Crystal & System & Theory & Remark & Mean bond distance between the phosphorus atom and its first neighbours [Å] & Smallest interatomic separation between P and its nearest neighbors (NN) [Å] & Largest distance from P to a nearest neighbor [Å] & Shift of P away from its nominal lattice site [Å] & Mean bond distance between the atom to be replaced and its first neighbours in the perfect host crystal [Å] \\
\hline
heavily P-doped GaN (P6₃mc) at a doping level of 6.1×10²⁰ cm⁻³ (1.39% of N replaced) & periodic array of neutral dopants, at the undoped r2SCAN lattice, site symmetry 3m & DFT (r2SCAN) & not checked against measurements & 2.199 & 2.196 & 2.209 & 0.02 & 1.948 \\